| formula | space group | case | method | remark | result |
|---|---|---|---|---|---|
| monoclinic SrSbF₅ | #14 | - | r²SCAN | - | frequency of the highest phonon mode 593 cm⁻¹; highest Γ-point LO phonon wavenumber 593 cm⁻¹; phonon band center 228 cm⁻¹; Debye temperature θ_D from the average phonon frequency 437 K; width of the largest phonon bandgap 22 cm⁻¹; phonon zero-point energy E_ZP 42.4 meV per atom |
| rhombohedral BiInSe₃ | #160 | at T = 300 K | r2SCAN+rVV10 | - | frequency below which phonons contribute 50% of κ_L in 100 nm grains 37 cm⁻¹; frequency below which phonons contribute 90% of κ_L in 100 nm grains 104 cm⁻¹ |
| tetragonal CuAl₂AsSe₂ | #119 | - | r2SCAN+SOC | The undoped crystal's own electrons and holes change the coefficient by 10 μV/K or more up to 10¹⁸ per cm³ at 900 K, and the second set's often at heavier doping and lower temperature too. Those values hang on the gap, and on giving electrons and holes the same relaxation time. r2SCAN usually makes a gap too narrow. HSE06 gives these bands a gap of 1.77 eV | thermopower S (undoped, T = 600 K) -597 μV K⁻¹; thermopower S (undoped, T = 900 K) -410 μV K⁻¹ |
| monoclinic Tm(SeO₃)F | #14 | at T = 300 K | r²SCAN | - | third-order force as a percentage of the second-order force for classical thermal displacements 15; percent 4-phonon contribution to τ⁻¹ of heat-carrying phonons 6; coherence contribution to lattice thermal conductivity in percent 11 |
| BaBi2F12 | P-1 | - | r2SCAN+rVV10 | without LO-TO splitting | highest Γ-point phonon frequency 608 cm⁻¹ |
| tetragonal WOCl₄ | #79 | - | r2SCAN+rVV10 | - | computed band gap E_g 2.1 eV |
| gamma-P₃N₅ | #44 | positive charge carriers (holes) | r2SCAN+SOC | - | thermopower at 900 K for a doping level of 1e+18 cm⁻³ 768 μV K⁻¹; thermopower at 900 K for a doping level of 1e+19 cm⁻³ 570 μV K⁻¹; thermopower at 900 K for a doping level of 1e+20 cm⁻³ 372 μV K⁻¹; thermopower at 900 K for a doping level of 1e+21 cm⁻³ 179 μV K⁻¹ |
| SnIrS | P21/c | electrons | HSE06+SOC | - | thermopower at 600 K for a doping level of 1e+18 cm⁻³ -606 μV K⁻¹; thermopower at 600 K for a doping level of 1e+19 cm⁻³ -417 μV K⁻¹; thermopower at 600 K for a doping level of 1e+20 cm⁻³ -231 μV K⁻¹; thermopower at 600 K for a doping level of 1e+21 cm⁻³ -94 μV K⁻¹ |
| rhombohedral RbSmS₂ | #166 | positive charge carriers (holes) | HSE06 | - | maximum PF/τ at room temperature 11 ×10¹⁰ W/(m K² s); maximum PF/τ at 600 K 25 ×10¹⁰ W/(m K² s); maximum PF/τ at 900 K 48 ×10¹⁰ W/(m K² s) |
| rhombohedral MgC₂S₂O₆F₆ | #148 | electrons in the conduction band | r2SCAN+SOC | - | thermopower at 600 K for a doping level of 1e+18 cm⁻³ -598 μV K⁻¹; thermopower at 600 K for a doping level of 1e+19 cm⁻³ -400 μV K⁻¹; thermopower at 600 K for a doping level of 1e+20 cm⁻³ -205 μV K⁻¹; thermopower at 600 K for a doping level of 1e+21 cm⁻³ -55 μV K⁻¹ |
| hexagonal Ba₂Ge₅Si₃O₁₈ | #174 | - | r²SCAN | - | static ε_r 9 |
| CaLaBiFeO6 | Pc | - | r2SCAN+U | - | square root of the per-axis mean-square displacement (MSD) of Ca at 0 K 0.051 angstrom; square root of the per-axis mean-square displacement (MSD) of La at 0 K 0.035 angstrom; square root of the per-axis mean-square displacement (MSD) of Bi at 0 K 0.028 angstrom; square root of the per-axis mean-square displacement (MSD) of Fe at 0 K 0.039 angstrom; square root of the per-axis mean-square displacement (MSD) of O at 0 K 0.062 angstrom |
| rhombohedral AgAsSe₂ | #166 | electrons in the conduction band | HSE06+SOC | - | thermopower at room temperature for a doping level of 1e+18 cm⁻³ -440 μV K⁻¹; thermopower at room temperature for a doping level of 1e+19 cm⁻³ -253 μV K⁻¹; thermopower at room temperature for a doping level of 1e+20 cm⁻³ -116 μV K⁻¹; thermopower at room temperature for a doping level of 1e+21 cm⁻³ -39 μV K⁻¹ |
| MgHg3S4 | P-43m | - | r2SCAN+rVV10 and r2SCAN | signs depend on the cell's orientation | piezoelectric charge constant (d14) 31.4 pC/N |
| orthorhombic ScCuSi | #62 | - | r2SCAN+SOC | The undoped crystal's own electrons and holes change the coefficient by 10 μV/K or more up to 10²¹ per cm³ at 300 K, up to 10²¹ at 600 K and up to 10²¹ at 900 K, and the second set's often at heavier doping and lower temperature too. Those values hang on the overlap, and on giving electrons and holes the same relaxation time. r2SCAN can close a real gap. HSE06 gives these bands no gap | thermopower S (undoped, T = 300 K) 9 μV K⁻¹; thermopower S (undoped, T = 600 K) 7 μV K⁻¹; thermopower S (undoped, T = 900 K) 5 μV K⁻¹ |
| tetragonal Ga₂AlSb₃ | #119 | - | HSE06+SOC | - | thermopower S (undoped, T = 600 K) -377 μV K⁻¹; thermopower S (undoped, T = 900 K) -265 μV K⁻¹ |